Computed values

According to PBEsol, Sc3InGaN5 [Cm] (-2.4% biaxial strain in the (001) plane) has a distance from scandium to the furthest atom in its first coordination sphere of 2.321 Å and a perpendicular strain ε_⊥ along the (001) normal of 2.339 %. At the r2SCAN level, ScTaO4 [No. 36] (+2.4% uniaxial strain along [100]) shows a distance from scandium to the furthest atom in its first coordination sphere of 2.590 Å and an average Poisson strain of -0.865 %. According to PBEsol, thortveitite-type Sc2Si2O7 (-2% biaxial strain in the (001) plane) has a distance from scandium to the furthest atom in its first coordination sphere of 2.146 Å and a perpendicular strain ε_⊥ along the (001) normal of 2.060 %. According to PBEsol, Y3Sc2InN6 [No. 10] (-1.5% uniaxial strain along [100]) has a distance from scandium to the furthest atom in its first coordination sphere of 2.347 Å and an average Poisson strain of 0.341 %. According to PBE, Sc4AlN5 [No. 12] (+1% biaxial strain in the (010) plane) has a distance from scandium to the furthest atom in its first coordination sphere of 2.324 Å and a perpendicular strain ε_⊥ along the (010) normal of -0.437 %. At the PBEsol level, Sc5In2N7 [No. 71] (-0.8% uniaxial strain along [100]) shows a distance from scandium to the furthest atom in its first coordination sphere of 2.273 Å and an average Poisson strain of 0.171 %. According to PBEsol, ScGe [No. 63] (-1% biaxial strain in the (100) plane) has a distance from scandium to the furthest atom in its first coordination sphere of 3.005 Å and a perpendicular strain ε_⊥ along the (100) normal of 0.752 %. According to r2SCAN, Sc3GaAl2N6 [No. 38] (-2.4% biaxial strain in the (100) plane) has a distance from scandium to the furthest atom in its first coordination sphere of 2.260 Å and a perpendicular strain ε_⊥ along the (100) normal of 1.909 %. According to PBE, ScInAlN3 [Imm2] (-1% uniaxial strain along [100]) has a distance from scandium to the furthest atom in its first coordination sphere of 2.315 Å and an average Poisson strain of 0.226 %. At the PBEsol level, cryolite-type Na3ScF6 (+1% biaxial strain in the (001) plane) shows a distance from scandium to the furthest atom in its first coordination sphere of 2.027 Å and a perpendicular strain ε_⊥ along the (001) normal of -0.763 %. According to PBE, ScNbH2 [No. 47] (+2.4% biaxial strain in the (100) plane) has a distance from scandium to the furthest atom in its first coordination sphere of 2.047 Å and a perpendicular strain ε_⊥ along the (100) normal of -1.211 %. According to r2SCAN, YScAlN3 [Imm2] (+3.6% biaxial strain in the (001) plane) has a distance from scandium to the furthest atom in its first coordination sphere of 2.421 Å and a perpendicular strain ε_⊥ along the (001) normal of -1.413 %.